When LaOsGe₃ (112) (I4mm, no. 107) is calculated with r²SCAN, the surface formation energy is 1.27 J/m². When YNi₅Ge₃ (Pnma, no. 62) is calculated with r²SCAN, the E_f is -0.52 eV/atom. We ran r2SCAN, from the optical spectrum on Ni₂AlP (P2₁/c, no. 14) and found that its conduction-electron plasma energy is 3.82 eV. When SmMnSi₂ (131) (Cmcm, no. 63) is calculated with r²SCAN, the electron work function is 4.16 eV. We ran r2SCAN+U on TiV(PO₄)₂ (R3, no. 146) (remark: the magnetic order is undecided) and found that its net spin moment is 0.08 Bohr magnetons per atom. When Cu₂GaBSe₄ (I-4, no. 82) is calculated with a thermal average over PBEsol's bands (fitted to HSE06's), the HSE06 conductivity effective mass of electrons is 0.170 mₑ. We ran linear response in r2SCAN on DyRuB₂ (Pnma, no. 62) and found that its electron-phonon coupling strength is 1.13. We ran HSE on Y₂Sc₂Hg₂O (I4/mmm, no. 139) (remark: without scattering by electrons; metallic, and in good metals electrons carry most of the heat; the lattice part leaves out scattering by electrons, so may be too high) and found that its κ_lat (a axis, 300 K, HSE06 BTE) is 8.63 W/(m K), its lattice contribution to the thermal conductivity along b at room temperature (Boltzmann transport, HSE06 hybrid functional) is 8.63 W/(m K), its κL,c (300 K, BTE, HSE06) is 4.06 W/(m K), its average isotopically pure lattice thermal conductivity at room temperature (BTE, HSE06) is 7.15 W/(m K) and its lattice thermal conductivity (LTC) along the highest-LTC direction, HSE06-BTE, 300 K is 8.63 W/(m K).